According to HSE06@PBE, MgCN2 (magnesium cyanamide) (space group R-3m) (at 12 GPa) has a calculated minimum direct band gap of 6.217 eV.

According to DSH, NaInCl4 (sodium tetrachloroindate) (space group I-4) has a calculated minimum direct band gap of 7.735 eV.

At the PBE0 level, V2S5 (space group P21/m) shows a calculated minimum direct band gap of 1.032 eV.

According to PBE0, CsAgLi2Sn2S4 (space group Cm) (on the lattice of CsKLi2Sn2S4) has a calculated minimum direct band gap of 2.753 eV.

At the HSE level, InMoO4F (space group C2/m) (+3% uniaxial strain along [001]) shows a calculated minimum direct band gap of 5.535 eV.

According to GGA-PBEsol, HfZr2TiO8 (space group Pm) (+2% biaxial strain in the (001) plane) has a calculated minimum direct band gap of 3.538 eV.

At the r²SCAN level, In2GaAlSb3As (space group P1) (+1% biaxial strain in the (001) plane) shows a calculated minimum direct band gap of 0.396 eV.

At the HSE level, Ge2As2O (space group Cmc2_1) shows a calculated minimum direct band gap of 1.719 eV.

According to HSE, RbNa2SbO4 (space group I-42m) (+3% biaxial strain in the (001) plane) has a calculated minimum direct band gap of 4.342 eV.

According to RS-DDH, RbAg3Te2 (space group P-3m1) (-0.8% biaxial strain in the (0001) plane) has a calculated minimum direct band gap of 3.067 eV.

According to HSE, AlBN2 (space group P-4m2) (+2% biaxial strain in the (001) plane, other dimensions held) has a calculated minimum direct band gap of 4.370 eV.

At the r²SCAN0 level, CaTi2S5 (space group C2) shows a calculated minimum direct band gap of 2.408 eV.

At the DD-RSH-CAM level, Ba2AgAs (space group R-3m) shows a calculated minimum direct band gap of 1.268 eV.

As measured, AgAlSe2 (chalcopyrite, I-42d) at ambient pressure has a band gap of 2.55 eV. According to GGA-PBEsol, chalcopyrite silver aluminium selenide (space group I-42d) (at 2 GPa) has a calculated minimum direct band gap of 1.170 eV.

At the HISS level, Cu2ZnGeTe4 (space group I-42m) (+1.5% uniaxial strain along [100], other dimensions held) shows a calculated minimum direct band gap of 0.877 eV, a total energy per atom referenced to zero strain of 1.459 meV atom⁻¹ and a uniaxial tensile stress (negative in compression) of 1.170 GPa.

At the HISS level, KAgC2 (space group P4/mmm) (-0.75% biaxial strain in the (110) plane) shows a calculated minimum direct band gap of 3.969 eV, a total energy per atom referenced to zero strain of 1.405 meV atom⁻¹ and an average in-plane stress (tensile positive) of -1.256 GPa.

According to DSH+SOC, LaInF6 (space group Fm-3m) has a calculated minimum direct band gap of 12.82 eV.

According to HSE, GaAlSb2 (space group P3m1) (-1% uniaxial strain along [0001]) has a calculated minimum direct band gap of 0.758 eV, a total energy per atom referenced to zero strain of 1.017 meV atom⁻¹ and a uniaxial tensile stress (negative in compression) of -1.129 GPa.

At the M06-HF level, In2AlN3 (space group P3m1) shows a calculated minimum direct band gap of 7.542 eV.

In experiments on unstrained MgTe (zincblende, F-43m), the band gap is 3.4 eV (direct, low temperature). According to r²SCAN0, MgTe (magnesium telluride) (space group R3m) (+0.5% biaxial strain in the (0001) plane) (remark: doubtful: the k-mesh, or the interpolation on it, may be too coarse) has a calculated minimum direct band gap of 4.193 eV.

At the r²SCAN level, Y2Ga2AlN5 (space group R3m) shows a calculated minimum direct band gap of 2.039 eV.

At the HSE level, Li2Nb2Se3S (space group P3m1) (-1.5% uniaxial strain along [11-20]) shows a calculated minimum direct band gap of 1.588 eV, a total energy per atom referenced to zero strain of 2.032 meV atom⁻¹ and a uniaxial tensile stress (negative in compression) of -2.545 GPa.

According to HSE, YCuOS (space group P4/nmm) (on the lattice of YCuOSe) has a calculated minimum direct band gap of 2.511 eV.

According to HSE, NaS (space group P-6m2) has a calculated minimum direct band gap of 2.591 eV.

At the DFT-LDA level, Hf2TiS5Se (space group Cm) (+4.5% uniaxial strain along [100]) shows a calculated minimum direct band gap of 0.360 eV.

At the HISS level, Ba2AlTaO6 (space group Pmmm) (on the lattice of Pb2AlTaO6) shows a calculated minimum direct band gap of 3.361 eV.

At the HSE level, YScInN3 (space group P2/m) shows a calculated minimum direct band gap of 2.351 eV.

According to r²SCAN+SOC, K2CaTe2 (space group Ibam) has a calculated minimum direct band gap of 2.864 eV.

At the mBJ level, GaAlN2 (space group P4/mmm) (at 6 GPa) shows a calculated minimum direct band gap of 4.004 eV.

At the HSE level, InHCl (space group I4/mmm) shows a calculated minimum direct band gap of 3.591 eV.

According to HSE, BaSrMgB2S6 (space group Cm) (+2% biaxial strain in the (100) plane) has a calculated minimum direct band gap of 2.733 eV.

At the HSE level, YScCSe (space group P-3m1) (remark: doubtful) shows a calculated minimum direct band gap of 1.114 eV.